Simulation summary

crystal & case & theory & remark & ΔrE for separately adsorbed species [eV] \\
\hline
Si₂H₆(ads) → SiH₃SiH₂(ads) + H(ads) on Ru(0001) at an O precoverage of 11.8 nm⁻² & 1.02 nm² cell & optB88-vdW//rev-vdW-DF2 & not checked against measurements; it may split as it lands & -0.44 \\
HCOOH(ads) → CHOH(ads) + O(ads) on Mo(110) at a Br precoverage of 5.3 nm⁻² & 1.12 nm² cell & rev-vdW-DF2 & not checked against measurements; the layer rearranges into a higher form than its reference, and a lower one may exist; an adsorbed state may be short-lived & -0.85 \\